DFT results

DFT-r2SCAN gives Ti on the Hf site complexed with N on the O site (Ti_{Hf}–N_{O}) in monoclinic hafnium oxide (remark: the host may rearrange around N_O–Ti_Hf(+5)) a (3+/5+) thermodynamic transition level above the valence band edge of 0.11 eV.